Computed values

With Meep, on r2SCAN, we obtain for Pb4Tl2Ba (C2/m, #12) a wire-grid extinction ratio at 193 nm of 3.3 dB and a wire-grid transmittance at 193 nm of 23 %.

Calculations on Bi3Se2S (P-3m1) with Meep, on r2SCAN+D4 yield a wire-grid extinction ratio at 193 nm of 5.2 dB and a wire-grid transmittance at 193 nm of 18 %.

Calculations on luzonite-type In0.75Ga0.25As (P-43m, #215) with Meep, on r2SCAN with the gap of HSE06 yield a wire-grid extinction ratio at 193 nm of 19.8 dB and a wire-grid transmittance at 193 nm of 34 %.

With Meep, on r2SCAN+rVV10 with the gap of HSE06, we obtain for LiBaSb (P63/mmc) a wire-grid extinction ratio at 193 nm of 12.3 dB and a wire-grid transmittance at 193 nm of 26 %.

With Meep, on r2SCAN, we obtain for In14GaSn (P4/mmm) a wire-grid extinction ratio at 193 nm of -0.4 dB and a wire-grid transmittance at 193 nm of 37 %.

With an index that was given by hand, we obtain for BaGeS3 (P21/c) (gap: HSE06, wavelength: 193, period: 100, width: 30, height: 150) (remark: with an index that was given by hand) a wire-grid extinction ratio at 193 nm of 41.4 dB, a wire-grid transmittance at 193 nm of 29 %, a film's refractive index n at 193 nm of 2.17 and a film's extinction coefficient k at 193 nm of 1.10.

Calculations on Sb4Te2S (R-3m, #166) with Meep, on r2SCAN+D4 yield a wire-grid extinction ratio at 193 nm of 6.2 dB and a wire-grid transmittance at 193 nm of 20 %.

With Meep, on r2SCAN+rVV10, we obtain for ZnSiSb2 (I-42d, #122) (gap: own, wavelength: 193, period: 100, width: 30, height: 150) a wire-grid extinction ratio at 193 nm of 13.6 dB and a wire-grid transmittance at 193 nm of 31 %.

Calculations on In2Cu2La (C2/m, #12) with Meep, on r2SCAN+rVV10 yield a wire-grid extinction ratio at 193 nm of 11.2 dB and a wire-grid transmittance at 193 nm of 26 %.

Calculations on Tb2OCl3 (C2/m) with Meep, on r2SCAN+rVV10 with the gap of HSE06 yield a wire-grid extinction ratio at 193 nm of 5.3 dB and a wire-grid transmittance at 193 nm of 68 %.

With Meep, on r2SCAN+U with the gap of HSE06, we obtain for MnBaTeO6 (P312, #149) a wire-grid extinction ratio at 193 nm of 28.7 dB and a wire-grid transmittance at 193 nm of 31 %.

With Meep, on r2SCAN+rVV10 with the gap of HSE06, we obtain for PbGeS2 (Pmc21, #26) a wire-grid extinction ratio at 193 nm of 20.4 dB and a wire-grid transmittance at 193 nm of 33 %.

With Meep, on r2SCAN, we obtain for Ruddlesden-Popper RuBa2O4 a wire-grid extinction ratio at 193 nm of 36.6 dB and a wire-grid transmittance at 193 nm of 28 %.

Calculations on γ-tin(IV) nitride (gap: HSE06, wavelength: 193, period: 100, width: 30, height: 200) with Meep, on r2SCAN+rVV10 with the gap of HSE06 yield a wire-grid extinction ratio at 193 nm of 42.7 dB and a wire-grid transmittance at 193 nm of 8 %.

With Meep, on r2SCAN, we obtain for BiSnMg14 (P-6m2, #187) a wire-grid extinction ratio at 193 nm of -1.7 dB and a wire-grid transmittance at 193 nm of 30 %.

Calculations on MgBaO2 (P3121, #152) with Meep, on r2SCAN with the gap of HSE06 yield a wire-grid extinction ratio at 193 nm of 12.0 dB and a wire-grid transmittance at 193 nm of 49 %.

With Meep, on r2SCAN, we obtain for Bi5Ir2O12 (C2/m) a wire-grid extinction ratio at 193 nm of 33.2 dB and a wire-grid transmittance at 193 nm of 26 %.

Calculations on L12 Pd3Sn (Pm-3m) with Meep, on r2SCAN yield a wire-grid extinction ratio at 193 nm of 17.8 dB and a wire-grid transmittance at 193 nm of 27 %.

With Meep, on r2SCAN, we obtain for CaNi2Al (Pmma) a wire-grid extinction ratio at 193 nm of 7.8 dB and a wire-grid transmittance at 193 nm of 21 %.